Computed values

RbSnP in P63mc / r²SCAN+rVV10 / mean electron effective mass: 0.19 electron masses
C$_{14}$H$_{14}$BrN in #2 / r²SCAN+rVV10 / mean electron effective mass: 3.30 electron masses
NpY$_3$Li$_4$Se$_8$ in #166 / r2SCAN / mean electron effective mass: 0.52 electron masses
Ag7Nb(SO4)6 in R-3 / r2SCAN / mean electron effective mass: 41.00 electron masses
C$_{12}$H$_{24}$Ca$_2$CoN$_6$O$_{24}$ in #2 / r²SCAN+U+rVV10 / mean electron effective mass: 49.00 electron masses
BaSc2Se4 in Pnma / r²SCAN+rVV10 / mean electron effective mass: 0.59 electron masses
C$_{12}$H$_{10}$N$_4$ in #14 / r²SCAN+rVV10 / mean electron effective mass: 13.00 electron masses
ThAgLiSe$_3$ in #63 / r²SCAN+rVV10 / mean electron effective mass: 1.20 electron masses
C$_8$H$_8$O$_3$ in #2 / r²SCAN+rVV10 / mean electron effective mass: 6.80 electron masses
ScKSe$_2$ in #166 / r²SCAN+rVV10 / mean electron effective mass: 0.72 electron masses
HoSrSi$_4$N$_7$ in #186 / r2SCAN / mean electron effective mass: 0.49 electron masses
He (helium) in #225 / r²SCAN+rVV10 / mean electron effective mass: 1.50 electron masses
SmNdNa$_2$S$_4$ in #10 / r2SCAN / mean electron effective mass: 0.58 electron masses
AgBSe$_2$ in #2 / r²SCAN+rVV10 / mean electron effective mass: 0.58 electron masses
MnBaKO$_4$ in #62 / r²SCAN+U / mean electron effective mass: 3.70 electron masses
double perovskite YbSr$_2$SbO$_6$ / r2SCAN / mean electron effective mass: 32.00 electron masses
UInLiCl$_6$ in #163 / r²SCAN+U / mean electron effective mass: 23.00 electron masses
Na3Ce2(CO3)4F in P63/mmc / r²SCAN+U / mean electron effective mass: 50.00 electron masses
IrBa$_2$Rb$_2$O$_6$ in #12 / r2SCAN / mean electron effective mass: 7.00 electron masses
SnAl$_2$Te in #122 / r²SCAN+rVV10 / mean electron effective mass: 0.42 electron masses
Ni$_3$MgLi$_4$O$_8$ in #13 / r²SCAN+U / mean electron effective mass: 2.00 electron masses
W$_3$ZrCs$_2$O$_{12}$ in #5 / r2SCAN / mean electron effective mass: 3.50 electron masses
FeTlBr$_2$F in #123 / r²SCAN+U / mean electron effective mass: 0.27 electron masses
CrLi$_4$SiO$_6$ in #5 / r²SCAN+U / mean electron effective mass: 7.10 electron masses